DFT results

rVV10 predicts that a 2D slab of monoclinic MoReS3Se (No. 6) (3L) has a cleavage energy of 0.52 J/m².
r2SCAN predicts that monoclinic SnWO5 (No. 6) has an E_form of -1.95 eV/atom.
PBEsol predicts that LiLaInGa5 (P4/mmm) has a density of states N(E) averaged over approximately EF ± 0.4 eV of 0.421 states/eV per atom and a mixing enthalpy with respect to P4/mmm LiLaIn6 and P4/mmm LiLaGa6 of 17.3 meV atom⁻¹.
PBEsol predicts that the (11-20) surface of HfTiN2 (P-6m2) (4.6 Å film) has a density of states N(E) averaged over approximately EF ± 0.2 eV of 0.652 states/eV per atom.